First-principles data

At the r²SCAN level, sodium gold telluride (NaAuTe) [Pnma, orthorhombic] shows a formation energy of -0.61 eV atom⁻¹.